Q: What does r2SCAN give for CaIrZn3 (P4/nmm, no. 129)?
A: The electric field gradient V_zz at Ca is 2.90 ×10²¹ V/m², the electric field gradient asymmetry η at the calcium nucleus is 0.00, the abs(C_Q) for Ca is 2.86 MHz and the highest pure quadrupole resonance frequency of calcium is 0.613 MHz.

Q: What does r2SCAN give for CaThRh4 (F-43m, no. 216)?
A: The total DOS at the Fermi energy calculated with SOC is 0.53 per eV per atom.